Calculated properties

Compound; System; Functional; Remark; Result
Ce-doped InGaZnO4 (R3m, 11.1% of In sites substituted, 1.4×10²¹ cm⁻³); layered host with Ga and Zn in separate planes, neutral periodic dopants, undoped r2SCAN lattice kept, Wyckoff site symmetry m; r²SCAN; not checked against measurements; total magnetization per dopant atom 0.75 μ_B
[MoO(C4H4O6)(OH)(H2O)2](aq); "distorted octahedral, doublet, ligand bound by 1 alcohol O and 1 carboxyl O, protonated at alcohol O and carboxyl O; ligand, in any protonation state: L-tartrate"; ωB97M-V/SMD//B3LYP-D4 with no outer waters; -; "HOMO energy -8.945 eV; lowest unoccupied MO energy (orbital may be spatially diffuse) -0.199 eV; Gibbs energy of solvation in a continuum solvent -135.8 kJ/mol; electric dipole moment 6.64 D"